{"compound": "V_O with NH added, near the amorphous HfO2/amorphous SiO2 interface", "system": "1.2 Å into the a-HfO2 from interface 1", "method": "HISS", "remark": "one site in one model; a metastable level in HSE06; its depth differs with its charge; the same calculation in HSE06 missed its lab check", "transition level above valence band of amorphous HfO2 (+1/0) [eV]": 1.48}